Calculated properties

cubic perovskite GeTiO₃
functional: DFT-r2SCAN
strong optical absorption onset E_onset at 10 μm⁻¹: 3.177 eV
R(589 nm): 27.90 %
refractive index at 589 nm: 3.239
extinction coefficient at 589 nm: 0.000
refractive index at 193 nm: 1.893
extinction coefficient at 193 nm: 2.497

LiLa2RuO6 (P21/c), -1.2% biaxial strain in the (001) plane
functional: DFT-HSE06
strong optical absorption onset E_onset at 10 μm⁻¹: 3.546 eV
R(589 nm): 16.90 %
refractive index at 589 nm: 2.396
extinction coefficient at 589 nm: 0.000
refractive index at 193 nm: 2.845
extinction coefficient at 193 nm: 0.468

As1 In1 Se1 Zn1 (#160), (0001)-plane biaxial strain: +4.5%
functional: HSEsol
strong optical absorption onset E_onset at 10 μm⁻¹: 1.948 eV
R(589 nm): 29.11 %
refractive index at 589 nm: 3.250
extinction coefficient at 589 nm: 0.525
refractive index at 193 nm: 1.777
extinction coefficient at 193 nm: 1.942

Cd3 S4 Zn1 (#166), at a pressure of 8 GPa
functional: DFT-HSE06
strong optical absorption onset E_onset at 10 μm⁻¹: 3.759 eV
R(589 nm): 23.46 %
refractive index at 589 nm: 2.879
extinction coefficient at 589 nm: 0.007
refractive index at 193 nm: 1.905
extinction coefficient at 193 nm: 2.559

Al1 Cu2 In1 Se4 (#5)
functional: AK13
strong optical absorption onset E_onset at 10 μm⁻¹: 1.920 eV
R(589 nm): 29.37 %
refractive index at 589 nm: 3.015
extinction coefficient at 589 nm: 0.977
refractive index at 193 nm: 2.483
extinction coefficient at 193 nm: 1.198

Cs1 Cu1 Se1 (#194)
functional: DFT-r2SCAN
strong optical absorption onset E_onset at 10 μm⁻¹: 2.291 eV
R(589 nm): 21.62 %
refractive index at 589 nm: 2.666
extinction coefficient at 589 nm: 0.408
refractive index at 193 nm: 2.219
extinction coefficient at 193 nm: 1.248

CuAlSnSe4 (I-4)
functional: mBJ
strong optical absorption onset E_onset at 10 μm⁻¹: 1.724 eV
R(589 nm): 22.06 %
refractive index at 589 nm: 2.590
extinction coefficient at 589 nm: 0.636
refractive index at 193 nm: 2.290
extinction coefficient at 193 nm: 1.901

Ag2 Mn1 O6 S1 (#146)
functional: DFT-PBEsol
strong optical absorption onset E_onset at 10 μm⁻¹: 1.852 eV
R(589 nm): 33.35 %
refractive index at 589 nm: 3.468
extinction coefficient at 589 nm: 0.922
refractive index at 193 nm: 1.644
extinction coefficient at 193 nm: 1.019

In1 K1 S2 (#56), lattice parameters set to AgInS₂ values
functional: DFT-HSE06
remark: doubtful: a control may not isolate what it is meant to, or may not be quite as described
strong optical absorption onset E_onset at 10 μm⁻¹: 3.635 eV
R(589 nm): 16.02 %
refractive index at 589 nm: 2.335
extinction coefficient at 589 nm: 0.000
refractive index at 193 nm: 2.245
extinction coefficient at 193 nm: 1.448

Li5AgO4 (C2/m)
functional: DFT-PBEsol
strong optical absorption onset E_onset at 10 μm⁻¹: 2.089 eV
R(589 nm): 28.41 %
refractive index at 589 nm: 3.191
extinction coefficient at 589 nm: 0.516
refractive index at 193 nm: 1.441
extinction coefficient at 193 nm: 0.707

N3 P1 Si2 (#4), lattice parameters set to Ge₂PN₃ values
functional: DFT-PBEsol
strong optical absorption onset E_onset at 10 μm⁻¹: 2.247 eV
R(589 nm): 32.45 %
refractive index at 589 nm: 3.625
extinction coefficient at 589 nm: 0.273
refractive index at 193 nm: 2.365
extinction coefficient at 193 nm: 1.844

potassium niobate (#221), +0.5% axial strain in the [001] direction
functional: DFT-r2SCAN
strong optical absorption onset E_onset at 10 μm⁻¹: 2.813 eV
R(589 nm): 20.21 %
refractive index at 589 nm: 2.634
extinction coefficient at 589 nm: 0.000
refractive index at 193 nm: 1.520
experiment: unstrained KNbO3 (Amm2): refractive index 2.33 (at 633 nm)

H2 Lu1 O2 S2 Y1 (#6), (001)-plane biaxial strain: +1.2%
functional: DFT-PBEsol
strong optical absorption onset E_onset at 10 μm⁻¹: 3.540 eV
R(589 nm): 18.61 %
refractive index at 589 nm: 2.517
extinction coefficient at 589 nm: 0.000
refractive index at 193 nm: 2.168
extinction coefficient at 193 nm: 1.449

Ge1 O4 Ti1 (#82)
functional: optPBE-vdW
strong optical absorption onset E_onset at 10 μm⁻¹: 4.605 eV
R(589 nm): 7.333 %
refractive index at 589 nm: 1.743
extinction coefficient at 589 nm: 0.000
refractive index at 193 nm: 1.831
extinction coefficient at 193 nm: 1.438

O8 Pb5 Sr3 (#107), lattice parameters set to Ba₃Pb₅O₈ values
functional: DFT-PBEsol
strong optical absorption onset E_onset at 10 μm⁻¹: 2.328 eV
R(589 nm): 27.39 %
refractive index at 589 nm: 3.187
extinction coefficient at 589 nm: 0.160
refractive index at 193 nm: 1.473
extinction coefficient at 193 nm: 1.503

Ca2 O8 Si3 (#12)
functional: DFT-PBEsol
strong optical absorption onset E_onset at 10 μm⁻¹: 6.202 eV
R(589 nm): 9.133 %
refractive index at 589 nm: 1.866
extinction coefficient at 589 nm: 0.000
refractive index at 193 nm: 2.213
extinction coefficient at 193 nm: 0.179

Mg1 Pb3 S3 Se1 (#160), (0001)-plane biaxial strain: +3%
functional: DFT-r2SCAN
strong optical absorption onset E_onset at 10 μm⁻¹: 2.313 eV
R(589 nm): 38.56 %
refractive index at 589 nm: 4.253
extinction coefficient at 589 nm: 0.308
refractive index at 193 nm: 1.106
extinction coefficient at 193 nm: 1.593

copper zinc germanium sulfide (#40), -3% equibiaxial strain in (001), other strain components zero
functional: DFT-PBEsol
strong optical absorption onset E_onset at 10 μm⁻¹: 1.510 eV
R(589 nm): 29.44 %
refractive index at 589 nm: 3.204
extinction coefficient at 589 nm: 0.700
refractive index at 193 nm: 2.451
extinction coefficient at 193 nm: 2.091
experiment: unstrained Cu2ZnGeS4 (phase not stated): refractive index 2.65 (at 886 nm, at photon energy 1.4 eV)

AgSnTlS3 (Cmcm), +0.8% biaxial strain in the (001) plane
functional: DFT-r2SCAN
strong optical absorption onset E_onset at 10 μm⁻¹: 1.808 eV
R(589 nm): 35.62 %
refractive index at 589 nm: 3.865
refractive index at 193 nm: 1.442
extinction coefficient at 193 nm: 1.657

Al3 B1 N1 P3 (#8)
functional: revM06
strong optical absorption onset E_onset at 10 μm⁻¹: 4.345 eV
R(589 nm): 21.08 %
refractive index at 589 nm: 2.698
extinction coefficient at 589 nm: 0.000
refractive index at 193 nm: 3.745
extinction coefficient at 193 nm: 1.811

O9 Pb1 Sr3 Ti2 (#164), lattice parameters set to Sr₃PbSn₂O₉ values
functional: DFT-HSE06
strong optical absorption onset E_onset at 10 μm⁻¹: 4.003 eV
R(589 nm): 15.12 %
refractive index at 589 nm: 2.273
extinction coefficient at 589 nm: 0.000
refractive index at 193 nm: 1.978
extinction coefficient at 193 nm: 0.900

Cd1 Ge1 Rb2 Se4 (#82)
functional: DFT-r2SCAN
strong optical absorption onset E_onset at 10 μm⁻¹: 2.656 eV
R(589 nm): 20.29 %
refractive index at 589 nm: 2.638
extinction coefficient at 589 nm: 0.058
refractive index at 193 nm: 1.938
extinction coefficient at 193 nm: 1.548

scheelite calcium tungstate, shear strain of +4.5% between the [110] and [001] directions
functional: DFT-PBEsol
strong optical absorption onset E_onset at 10 μm⁻¹: 4.415 eV
R(589 nm): 15.11 %
refractive index at 589 nm: 2.272
extinction coefficient at 589 nm: 0.000
refractive index at 193 nm: 2.247
extinction coefficient at 193 nm: 0.922
experiment: unstrained CaWO4 (scheelite, I41/a): refractive index 1.918 (at 589 nm)

Cu1 O8 S2 Sc1 (#12)
functional: DFT-HSE06
strong optical absorption onset E_onset at 10 μm⁻¹: 7.223 eV
R(589 nm): 5.654 %
refractive index at 589 nm: 1.624
extinction coefficient at 589 nm: 0.000
refractive index at 193 nm: 1.793
extinction coefficient at 193 nm: 0.103